the reaction Rh(EtCp)(chd)* → Rh(cyclo[C(CHCH3)CHCHCHCH])(chd)* + H* on Rh(211) precovered with 7.9 NH per nm², 1.78 nm² cell, chd: 1,3-cyclohexadiene / RPBE//rev-vdW-DF2 / transition-state energy relative to the gas-phase reactant 1.81 eV
β-Si3N4(0001) with 6.0 NH2 and 6.0 NH per nm², etch step (*N)2(*NH)Si(SH) + HF(g) + H2O(g) → (*N)2SiF(SH) + *NH2 + H2O(g) (HF breaking the Si-N back bond (to *NH), with H2O as the proton's relay), 1.50 nm² cell / r²SCAN+rVV10 (remark: the path runs on past a lower adduct) / calculated electronic gap of the thin product slab (surface states included, no gas-phase products present) 3.93 eV
V2N [P-31m], interstitial B, most stable site, B taken from α-rhombohedral B / PBEsol on rescaled r²SCAN geometries (remark: not checked against measurements; the lowest interstitial has a host atom off its site, which may take a high barrier to reach; in the undisturbed crystal it would dissolve less, bind to vacancies more strongly and perhaps move faster) / solution energy without ZPE correction 0.66 eV
amorphous HfOF2, reaction Hf(acac)* + F* + Sn(acac)2(g) → Hf(acac)2* + SnF(acac)(g) at a top Hf atom (originally bonded to 6 F), 1.39 nm² cell / r²SCAN+rVV10 (remark: not checked against measurements; a state may be metastable; one site of one small amorphous model) / energy of reaction for ligand uptake -0.57 eV
NiSi2 [Fm-3m], C migration by the interstitial mechanism / r²SCAN + harmonic transition-state theory (remark: not checked against measurements; most of the impurity would be trapped at vacancies, so a measured diffusivity would be lower) / log10 diffusivity (m²/s, T = 100 °C) -13.8 / log10 diffusivity (m²/s, T = 400 °C) -10.6 / log10 diffusivity (m²/s, T = 800 °C) -9.2 / apparent activation energy of the diffusion coefficient at 400 °C 0.52 eV / base-10 logarithm of the Arrhenius prefactor for diffusion in m²/s at 400 °C -6.7
a-Al2O3 with 7.2 surface OH sites per nm², band of the O-H stretch of OH bonded to Al (the higher in wavenumber of 2 such; one mode per cell) at the reacting site before the step O-H* + HfCl4 → O-HfCl3* + HCl, 1.1 nm² cell / rev-vdW-DF2 (remark: such values missed their lab check in r2SCAN+rVV10; one small patch, and a learned potential made the glass; other bonds also changed, which the equation doesn't show) / harmonic wavenumber 3761 cm^-1
TaC [Fm-3m], Rh on Ta's site, rich limits set by the pure elements or spontaneous vacancies, ignoring other compounds / DFT (r2SCAN) (remark: not checked against measurements) / dissolution energy of Rh from bulk Rh (Ta-rich) 2.84 eV / dissolution energy of Rh from bulk Rh (C-rich) 2.21 eV
an extra W atom in amorphous TiO2, charge +6, Fermi level at mid-gap, mean over cells' lowest sites / DFT (r2SCAN) (remark: not checked against measurements; a learned potential made the glass) / solution energy relative to bulk W -5.95 eV / solution energy with a gas-phase W atom as reference -13.88 eV